First-principles data

With DFT-r2SCAN, we obtain for a neutral As vacancy in CaRhAsF (P4/nmm) (32-atom cell) a density of states within about 0.4 eV of the Fermi level of 0.299 states/eV per atom.

Calculations on orthorhombic Nb1 Si4 Ti1 (F222, orthorhombic) with DFT-PBEsol yield a density of states within about 0.2 eV of the Fermi level of 0.259 states/eV per atom.